Calculated properties

Calculations on an O vacancy in amorphous In-Zn oxide (In:Zn = 2:1) (mean over sites) with r2SCAN (remark: a learned potential made the glass; probably too shallow; leaves out levels buried in the valence band, so may be too shallow; some of its traps are shallow in r2SCAN, and may ionise in a larger cell) yield an occupied Kohn-Sham defect level with respect to the conduction band edge, charge 0 of -0.32 eV.